Computed values

Q: What does DFT-HSE06 give for CeUCl6 (space group P-6)?
A: The calculated minimum direct band gap is 2.59 eV.

Q: What does GW (G0W0@r²SCAN) give for Ag(NH3)Br (space group P21/m)?
A: The calculated minimum direct band gap is 4.59 eV, the quasiparticle residue at the top of the valence band is 0.79, the CBM quasiparticle weight Z is 0.83, the calculated SOC-corrected band gap is 4.33 eV and the calculated direct gap E_g,dir with spin-orbit coupling included is 4.56 eV.

Task: estimate the r²SCAN+U result for K2USi6O15 (space group C2/c).
Answer: calculated minimum direct band gap 2.04 eV and calculated SOC-corrected band gap 1.92 eV

Q: What does DFT-HSE06 give for KLiRhF6 (space group P312)?
A: The calculated minimum direct band gap is 2.27 eV.